r2SCAN predicts that substitutional gallium on the zinc site (Ga_Zn) (site 2 of 2) in MgBe2Zn2S5 (R3m, rhombohedral) (1 in 6) has an a-axis lattice constant of 3.697 angstrom, a cell parameter along the c axis of 46.50 angstrom, an average bond length at the dopant site (4 nearest neighbors) of 2.437 angstrom and a lattice volume change on a per-atom basis of 1.423 %. PBEsol predicts that substitutional manganese on the niobium site (Mn_Nb) in niobium gallium carbide MAX phase (P6_3/mmc, hexagonal) (1 in 16) has an a-axis lattice constant of 3.110 angstrom, a cell parameter along the c axis of 13.36 angstrom, an average bond length at the dopant site (3 nearest neighbors) of 2.036 angstrom and a lattice volume change on a per-atom basis of -1.367 %. r2SCAN predicts that SrMnF5 (C2/c, monoclinic) (remark: not the ground state) has an a-axis lattice constant of 9.346 angstrom, a b lattice parameter of 6.567 angstrom and a cell parameter along the c axis of 8.150 angstrom. r2SCAN predicts that BaSbAs (P2_1/m, monoclinic) has an a-axis lattice constant of 4.684 angstrom, a b lattice parameter of 4.323 angstrom and a cell parameter along the c axis of 9.932 angstrom. r2SCAN gives substitutional germanium on the iodine site (Ge_I) (site 2 of 2) in a sheet of LiInI4O12 (1 in 8) an a-axis lattice constant of 4.805 angstrom, a b lattice parameter of 6.391 angstrom, a distance between the outermost atomic planes of 7.438 angstrom, an average bond length at the dopant site (3 nearest neighbors) of 1.738 angstrom and a relative change in area per atom of -2.652 %. r2SCAN predicts that Mn3CoSi4 (R3, rhombohedral) has an a-axis lattice constant of 6.397 angstrom and a cell parameter along the c axis of 7.787 angstrom. r2SCAN gives substitutional aluminum on the arsenic site (Al_As) (site 2 of 2) in La6GeAs3S2 (P-1, triclinic) (1 in 9) an a-axis lattice constant of 4.341 angstrom, a b lattice parameter of 8.685 angstrom, a cell parameter along the c axis of 9.677 angstrom, an average bond length at the dopant site (6 nearest neighbors) of 3.135 angstrom and a lattice volume change on a per-atom basis of 0.631 %. r2SCAN gives Au substituting for Ag (14-fold site) in LaAg8Cu4 (C2/m) (1 in 16) an a-axis lattice constant of 10.55 angstrom, a b lattice parameter of 9.209 angstrom, a cell parameter along the c axis of 5.195 angstrom, an average bond length at the dopant site (14 nearest neighbors) of 2.988 angstrom and a lattice volume change on a per-atom basis of 0.035 %.